Simulation summary

We ran AM05 on HfLi₂Au₂Hg [Cm, #8] (remark: doubtful: the cell and its end members may not have kept one structure) and found that its mixing enthalpy with respect to C2/m HfAu₄Hg and C2/m HfLi₄Hg is -212.0 meV/atom.